We ran DFT-PBE on Ga$_{3}$Al$_{3}$AsP$_{2}$Sb$_{3}$ in P31m, No. 157 and found that its ΔE$_{f}$ is -0.27 eV/atom. We ran DFT-PBE on GeSnO4 in Cmmm and found that its ΔE$_{f}$ is -1.58 eV/atom.